SiH2OH* → SiHOH* + H* on the Si-terminated tetragonal WSi2(112) surface
functional: rev-vdW-DF2
remark: not checked against measurements
surface reaction energy ΔE, each adsorbate in its own cell: -0.28 eV

a-SiO2 surface at a coverage of 4.1 OH/nm², band of the O-C stretch of CH3 bonded to O (mixed with the skeletal bend at Si bonded to C and three O; Si-O stretch of O bonded to C and Si; the higher in wavenumber of 2 such; one mode per cell) at the reacting site after the step O-H* + SiPh(OMe)3 → O-SiPh(OMe)2* + MeOH, cell covering 1.5 square nanometres
functional: r²SCAN+rVV10
remark: one small patch, and a learned potential made the glass; the product may have lower forms
d_avg of the bonds involved in the stretching mode: 1.426 Å
longitudinal Cartesian force constant between the bonded atoms: 20.6 eV/Å²
contrib. of named motion to band: 49 %

the reaction Mo(NH)I2* → MoI2* + NH* on Mo/N-terminated β-Mo2N(001)
functional: optB88-vdW//rev-vdW-DF2
remark: the same calculation in rev-vdW-DF2 missed its lab check; the program warned about an electronic state
barrier height from the adsorbed reactant to the transition state: 0.80 eV

carbon-bridged OSG (SiCOH) with bridging CH2:O = 1:3 (model Si32C16O48H32), reaction Si-O + HBr → Si-Br + H-O of one molecule with one Si-O bond, at the top of the barrier, where Si bonded to 3 O and 1 C is attacked and O bonded to 2 Si (bond angle 130°) leaves, for one 1.63 Å bond chosen for a low TS
functional: r²SCAN+rVV10
remark: the glass is a bond-switching model; the attacked bond doesn't fully break
atoms-in-molecules (AIM) charge on the Si undergoing attack: 3.04 e
net atomic charge of the leaving O from Bader analysis: -1.54 e
QTAIM charge of the molecule's Br atom: -0.66 e
q_Bader(transferred H): 0.64 e

amorphous InGaZnO4 of low density (5.53 g/cm³), Zn atom (bonded to 4 O and 1 H; to 4 O without the defect; 2.14 Å from the defect) at interstitial H (charge -1; as H on metal; nearest metals Ga at 1.7 Å, Zn at 1.8 Å, Zn at 2.1 Å, Zn at 3.3 Å and Ga at 3.7 Å)
functional: LAK on r²SCAN geometries
remark: such values missed their lab check; a learned potential made the glass; usually not the lowest form at this charge; includes a lasting rearrangement of the glass
⁶⁷Zn C_Q: 15.6 MHz

bare TiN(100), reaction Mo(cht)(CO)3 → MoC10H8O3* (in which its C bonds to the surface's N; Mo(cht)(CO)3 = tricarbonyl(cycloheptatriene)molybdenum), 1.16 nm² cell
functional: r²SCAN+rVV10
remark: this method missed its lab check on barriers; the adsorbed molecule has a nearly broken bond
activation barrier from the adsorbed state: 1.29 eV

gas-phase dissociation GeH2(vinyl) → GeH(vinyl) + H
functional: B2GP-PLYP-D3(BJ)//ωB97X-D3(BJ)
remark: not checked against measurements
bond dissociation energy (BDE) at 0 K: 2.25 eV

gaseous Y(iPr-fmd)3, iPr-fmd: N,N'-diisopropylformamidinato
functional: PBE0-D3(BJ)
distance from the central Y to the ligand N atom: 2.355 Å
q(Y) of the central atom, IAO: 1.30 e
Q_Bader of the central Y: 2.24 e